DFT results

Calculations on an In atom (bonded to 5 O; 3.12 Å from the defect) at an O vacancy (charge +2; the missing O was bonded to 2 In, 1 Ga and 1 Zn; nearest metals Ga at 2.1 Å, In at 2.3 Å, Zn at 2.6 Å, In at 3.1 Å and Zn at 3.3 Å) in amorphous InGaZnO_x (In/Ga/Zn molar ratio 1/2/1) with DFT-r2SCAN (remark: such values missed their lab check, which had only other elements; a learned potential made the glass) yield a ¹¹⁵In quadrupolar coupling constant C_Q of -357 MHz and a quadrupole asymmetry parameter η of 0.49.